PdNi2 in P2/m by EAM (force field) => bulk modulus 147 GPa
C14H8Se2 in P21/c, on the lattice of C14H8S2 by DFT (LDA) => mean electron mass 1.93 m_e
LiCu2Au in I-4m2, +2.4% biaxial strain in the (110) plane by PET-OMAD-S (machine-learned potential) => energy relative to the unstrained cell 8.338 meV/atom, mean in-plane stress, positive in tension 4.254 GPa
Hf2SnSSe5 in Cm by r2SCAN+D3(BJ) => hole mass (harmonic mean over directions) 0.548 m_e
Ni4EuSb2 in R-3m by HISS => net moment 1.16 μB/atom
NbFeBiSrO6 in R3 by DFT-r2SCAN => calculated band gap 0.59 eV
Rh2NpGe2 in I4/mmm, +0.5% biaxial strain in the (110) plane by DFT-PBEsol => strain normal to the (110) plane -0.286 %
Cs2CaZn2S4 in C2/m, -1% uniaxial strain along [010] by SevenNet-l3i5 (machine-learned potential) => energy relative to the unstrained cell 0.406 meV/atom, uniaxial stress, positive in tension -0.476 GPa
Mn4WHf in F-43m, +3% uniaxial strain along [111] by PET-OMAD-S (machine-learned potential) => energy relative to the unstrained cell 5.572 meV/atom, uniaxial stress, positive in tension 4.657 GPa
ZnV3 in Pm-3m, no spin by DFT-r2SCAN => calculated band gap 0.00 eV
MoSr3O6 in P21/c, +1% biaxial strain in the (100) plane by CHGNet 0.3.0 (machine-learned potential) => volume 15.3 Å³/atom
MoV2Se4Te2 in P-6m2 by mBEEF => net moment 0.23 μB/atom
CoMn2S2O4 in Cm, +1.6% uniaxial strain along [010] by DFT (LDA) => density of states within about 0.2 eV of the Fermi level 0.420 states/eV per atom, spin polarisation near the Fermi level 72.35 %, largest spin moment on one atom 2.675 μB
rocksalt ZnPo by PBEsol+SOC => density of states within about 0.2 eV of the Fermi level 0.482 states/eV per atom, mean Fermi velocity 7.862 10⁵ m/s, energy relative to the zinc blende structure 101.5 meV/atom
Pt, -3.6% uniaxial strain along [001] by DFT (LDA) => density of states within about 0.2 eV of the Fermi level 1.809 states/eV per atom, mean Fermi velocity 4.203 10⁵ m/s
6H-Ta2Ba4O9 in P63/m, at 12 GPa by optPBE-vdW => mean electron mass 1.77 m_e
HfPbO3 in P63/mmc by DFT-r2SCAN (remark: doubtful) => hole mass (harmonic mean over directions) 0.661 m_e
AgScO2 in P63/mmc by DFT-HSE06 => calculated smallest direct gap 4.278 eV, shear modulus (Hill average) 41.37 GPa, Young's modulus (Hill average) 112.4 GPa, elastic constant C11 215.9 GPa, elastic constant C12 66.34 GPa, elastic constant C13 78.28 GPa
AlInIr4Mn2 in P4/mmm by rVV10 (remark: doubtful) => magnetocrystalline anisotropy (positive for an easy axis) 1.377 meV/atom, magnetocrystalline anisotropy per volume (positive for an easy axis) 14.65 MJ/m³
Sn2MgCaP4 in I-4 by DFT-HSE06 => density 3.293 g/cm³, mean distance to the nearest neighbour 2.553 Å, lattice constant a 6.190 Å, lattice constant c 11.21 Å, mean distance from the Sn site to its 4 nearest neighbours 2.514 Å
Cu6Ni in R-3 by DFT-PBEsol (remark: without LO-TO splitting) => top optical phonon 253 cm-1
Hf2B3 in Cmcm by DFT-r2SCAN (remark: doubtful: two programs disagree under PBEsol) => extinction coefficient at 589 nm 2.359, extinction coefficient at 193 nm 1.986
Ti3GeO in Cmcm by DFT-r2SCAN => density 5.767 g/cm³, mean distance to the nearest neighbour 2.210 Å, lattice constant a 3.232 Å, lattice constant b 10.34 Å, lattice constant c 8.003 Å, mean distance from the Ti site to its 2 nearest neighbours 2.137 Å
wurtzite AlP in P63mc, -0.75% biaxial strain in the (0001) plane by GLLB-SC => calculated band gap 3.30 eV; vs observed: unstrained AlP (F-43m): band gap 2.52 eV
Cd2BeTe3 in Cmc21 by DFT-r2SCAN => onset of strong absorption (10 per μm) 2.910 eV, reflectance at 589 nm 26.68 %, refractive index at 589 nm 3.136, extinction coefficient at 589 nm 0.045, refractive index at 193 nm 1.567, extinction coefficient at 193 nm 2.361
Ba4O3 in R-3m, at 1 GPa by DFT-r2SCAN => volume 25.6 Å³/atom
C4N5Se3 in P-1 by PET-OMat-S (machine-learned potential) (remark: doubtful: it includes the strain energy of another functional's geometry) => energy of formation 0.46 eV/atom
Pb2GeCl6 in R-3m by DD-RSH-CAM => calculated smallest direct gap 4.534 eV
In3LaY4O12 in P-1 by DFT-HSE06 => calculated smallest direct gap 4.631 eV
Mo, +2.4% uniaxial strain along [001] by DFT-r2SCAN (remark: doubtful) => energy relative to the unstrained cell 11.57 meV/atom
MnAl6Pb2 in P-62m by HISS => density of states within about 0.2 eV of the Fermi level 0.308 states/eV per atom, spin polarisation near the Fermi level -6.80 %, largest spin moment on one atom 3.333 μB
AlOsKH6 in P312 by evGW0@PBEsol => calculated smallest direct gap 4.082 eV